First-principles data

optB88-vdW gives rhombohedral NiCu6 in #148 a D(E) averaged from about 0.2 eV below to about 0.2 eV above EF of 0.367 states/eV per atom. r2SCAN-L predicts that hexagonal InAs in #194 has a D(E) averaged from about 0.2 eV below to about 0.2 eV above EF of 0.392 states/eV per atom and an average vF of 6.763 10⁵ m/s. rev-vdW-DF2 gives orthorhombic Ag4Co in #72 (under uniaxial strain of +1.5% in the [100] direction) a D(E) averaged from about 0.2 eV below to about 0.2 eV above EF of 0.705 states/eV per atom, a DOS spin polarization near EF of -58.82 % and a largest local magnetic moment (spin contribution) of 1.571 μ_B. r²SCAN gives orthorhombic La4Ir3Ga in #25 (pressure: 3 GPa) a D(E) averaged from about 0.2 eV below to about 0.2 eV above EF of 0.557 states/eV per atom. GGA-PBEsol gives LiMgPdSn-type MnFeCoGa (-0.75% (001) biaxial strain) a D(E) averaged from about 0.2 eV below to about 0.2 eV above EF of 1.005 states/eV per atom, an average vF of 1.051 10⁵ m/s, a DOS spin polarization near EF of 90.53 %, a largest local magnetic moment (spin contribution) of 2.418 μ_B, a strain energy per atom of 0.364 meV/atom and a mean in-plane stress (negative in compression) of -0.763 GPa. GGA-PBEsol predicts that monoclinic Sc4SiGeSe2 in #10 (in the unit cell of Sc4SiGeS2) has a D(E) averaged from about 0.2 eV below to about 0.2 eV above EF of 0.267 states/eV per atom. WC predicts that Cu5Si in C2/m has a D(E) averaged from about 0.2 eV below to about 0.2 eV above EF of 0.284 states/eV per atom. r²SCAN predicts that monoclinic La3Cu2Sn4 in #12 has a D(E) averaged from about 0.2 eV below to about 0.2 eV above EF of 0.427 states/eV per atom, a Hill-averaged shear modulus GH of 40.39 GPa, a VRH-averaged elastic modulus E of 101.0 GPa, a Poisson's ratio from the Hill-averaged bulk and shear moduli of 0.250, a longitudinal wave velocity of the polycrystalline aggregate of 4.152 km/s and a transverse wave speed cT in a polycrystalline solid of 2.397 km/s. BEEF-vdW predicts that tetragonal Sc2LiGa2 in #127 has a D(E) averaged from about 0.2 eV below to about 0.2 eV above EF of 0.776 states/eV per atom. GGA-PBEsol gives orthorhombic V2CoGa in #71 ([001]–[010] shear strain: +3.38%) a D(E) averaged from about 0.2 eV below to about 0.2 eV above EF of 0.888 states/eV per atom, an average vF of 2.519 10⁵ m/s, a strain energy per atom of 3.745 meV/atom and a tangential stress of 2.901 GPa. r²SCAN predicts that tetragonal Ti2PdSb3 in #115 has a D(E) averaged from about 0.2 eV below to about 0.2 eV above EF of 0.627 states/eV per atom, a Hill-averaged shear modulus GH of 36.05 GPa, a VRH-averaged elastic modulus E of 97.33 GPa, a C11 of 149.6 GPa, a C12 of 112.6 GPa and a C13 of 71.96 GPa. GGA-PBEsol gives cubic Tl2RhF6 in #225 (-3% [110] uniaxial strain, lateral dimensions fixed) a D(E) averaged from about 0.2 eV below to about 0.2 eV above EF of 0.756 states/eV per atom, a DOS spin polarization near EF of -85.31 %, a largest local magnetic moment (spin contribution) of 0.510 μ_B, a strain energy per atom of 1.347 meV/atom and a longitudinal stress in uniaxial tension (+) or compression (−) of -1.017 GPa.